DFT results

compound, symmetry, case, method, volume [Å^3/atom]
LaYAl2O6, #155, under uniaxial strain of -0.8% in the [0001] direction, DFT (PBE), 11